First-principles data

Within transition-state theory on ωB97M-V//r²SCAN+rVV10, the reaction N-H* + Ru(EtCp)2 → N-Ru(EtCp)* + EtCpH (Ru(EtCp)2 = bis(ethylcyclopentadienyl)ruthenium) at a full inhibitor layer of benzotriazole (bound by benzotriazole + NH2* → C6H4N3* + NH3; 3.4 per nm²), less one molecule per cell, on non-crystalline Si3N4 with 4.3 surface NH2 and 4.3 surface NH per square nanometer (1.16 nm² supercell, gas pressure 10 Pa) (remark: not checked against measurements; its edge-sharing tetrahedra may be unusually reactive; one patch of a glass that a learned potential made; the slab has a lower form; with estimated vibrations) is found to have an Arrhenius parameter E_a for the rate constant from the adsorbed state at 250 °C of 3.24 eV, a log10 of the first-order rate constant for reaction of the adsorbed species, in s⁻¹, at 250 °C of -18.3, a log10 of the reverse rate constant in s⁻¹ at 250 °C of 4.3, an activation energy from the local Arrhenius slope for gaseous product desorption at 250 °C of 0.73 eV, a base-10 logarithm of the product desorption rate constant in s⁻¹ at 250 °C of 11.4 and a log10 of the reactive sticking probability at 250 °C of -24.7.
The reaction OH* + BuSH → SBu* + H2O (BuSH = butanethiol) on a-SiO2 (4.1 OH/nm²) (1.45 nm² supercell, gas pressure 10 Pa) was studied in transition-state theory on optB88-vdW//r²SCAN+rVV10 (remark: r2SCAN+rVV10 missed its lab check on sticking probabilities; one patch of a glass that a learned potential made; the slab has a lower form), where its Arrhenius parameter E_a for the rate constant from the adsorbed state at 250 °C equals 1.54 eV, its log10 of the first-order rate constant for reaction of the adsorbed species, in s⁻¹, at 250 °C equals -2.9, its log10 of the reverse rate constant in s⁻¹ at 250 °C equals 9.3 and its log10 of the reactive sticking probability at 250 °C equals -10.5.
The reaction [C4H10O3P]* + Mo(cht)(CO)3 → [C4H10O3P]Mo(cht)(CO)2* + CO (Mo(cht)(CO)3 = tricarbonyl(cycloheptatriene)molybdenum) at a full inhibitor layer of butylphosphonic acid (bound by BuPO3H2 + OH* → PC4H10O3* + H2O; 5.4 per nm²), less one molecule per cell, on amorphous Al2O3 with 7.2 OH per nm² (1.11 nm² cell, gas at 10 Pa) was studied in transition-state theory on HSE06-D3(BJ)//r²SCAN+rVV10 (remark: not checked against measurements; an unconfirmed saddle; one patch of a glass that a learned potential made; the reference layer relaxed to a lower form; the slab has a lower form; with estimated vibrations), where its Arrhenius parameter E_a for the rate constant from the adsorbed state at 250 °C equals 2.19 eV, its log10 of the first-order rate constant for reaction of the adsorbed species, in s⁻¹, at 250 °C equals -9.3, its log10 of the reverse rate constant in s⁻¹ at 250 °C equals 11.0 and its log10 of the reactive sticking probability at 250 °C equals -21.2.
The reaction NH2* + BuSH → SBu* + NH3 (BuSH = butanethiol) on aminated m-HfO2(001) with 3.8 bridging NH2/nm² and 3.8 bridging OH/nm² (1.06 nm² supercell, gas pressure 10 Pa) was studied in transition-state theory on r²SCAN+rVV10 (remark: this method missed its lab check on sticking probabilities; the slab has a lower form), where its Arrhenius parameter E_a for the rate constant from the adsorbed state at 250 °C equals 0.40 eV, its log10 of the frequency factor for reaction of the adsorbed molecule in s⁻¹ at 250 °C equals 12.5, its log10 of the first-order rate constant for reaction of the adsorbed species, in s⁻¹, at 250 °C equals 8.6, its log10 of the reverse rate constant in s⁻¹ at 250 °C equals 11.2 and its log10 of the reactive sticking probability at 250 °C equals -2.1.
The reaction Ru(dmpd)2 → C14H21Ru* + H* (by C-H scission; Ru(dmpd)2 = bis(2,4-dimethylpentadienyl)ruthenium) at a full inhibitor layer of acetylacetone (enol) (bound by Hacac → C5H7O2* + ½ H2; 2.5 per nm²) on Ru(0001) (clean surface) (1.57 nm² supercell, gas pressure 10 Pa) was studied in transition-state theory on rev-vdW-DF2//r²SCAN+rVV10 (remark: not checked against measurements; an unconfirmed saddle; the inhibitors move aside, over an unknown barrier; with estimated vibrations), where its Arrhenius parameter E_a for the rate constant from the adsorbed state at 250 °C equals 0.97 eV, its log10 of the first-order rate constant for reaction of the adsorbed species, in s⁻¹, at 250 °C equals 3.0, its log10 of the reverse rate constant in s⁻¹ at 250 °C equals 9.2 and its log10 of the reactive sticking probability at 250 °C equals -10.0.
The reaction [CH3S]* + MoCl5 → Cl* + [CH3S]MoCl4* at a full inhibitor layer of methanethiol (bound by MeSH → CH3S* + ½ H2; 8.1 per nm²) on bare W(110) (1.48 nm² cell, gas at 10 Pa) was studied in transition-state theory on optB88-vdW//r²SCAN+rVV10 (remark: not checked against measurements; a lower path may exist; each molecule is taken to wait as the bound ion; from a constrained structure, not a true saddle; the adsorbed precursor is ionized, so this holds only at about one per cell; with estimated vibrations), where its Arrhenius parameter E_a for the rate constant from the adsorbed state at 400 °C equals 3.03 eV and its log10 of the first-order rate constant for reaction of the adsorbed species, in s⁻¹, at 400 °C equals -11.3.
Within transition-state theory on rev-vdW-DF2//r²SCAN+rVV10, the reaction PhNMe2 → C8H10N* + H* (by C-H scission; PhNMe2 = N,N-dimethylaniline) on Mo(110) (clean surface) (1.12 nm² supercell, gas pressure 10 Pa) (remark: this method missed its lab check on sticking probabilities) is found to have an Arrhenius parameter E_a for the rate constant from the adsorbed state at 250 °C of 0.72 eV, a log10 of the first-order rate constant for reaction of the adsorbed species, in s⁻¹, at 250 °C of 6.5, a log10 of the reverse rate constant in s⁻¹ at 250 °C of -0.9 and a log10 of the reactive sticking probability at 250 °C of 0.0.
Within transition-state theory on r²SCAN+rVV10, the reaction Si(nPr)(OMe)3 → Si(nPr)(OMe)2* + OMe* (Si(nPr)(OMe)3 = trimethoxy(propyl)silane) on bare (100) face of TiN (1.16 nm² supercell, gas pressure 10 Pa) (remark: this method missed its lab check on sticking probabilities; crowded by its periodic images) is found to have an Arrhenius parameter E_a for the rate constant from the adsorbed state at 250 °C of 0.93 eV, a log10 of the frequency factor for reaction of the adsorbed molecule in s⁻¹ at 250 °C of 13.8, a log10 of the first-order rate constant for reaction of the adsorbed species, in s⁻¹, at 250 °C of 4.8, a log10 of the reverse rate constant in s⁻¹ at 250 °C of 6.0 and a log10 of the forward rate per site in s⁻¹ at 250 °C, ignoring the reverse reaction of 4.1.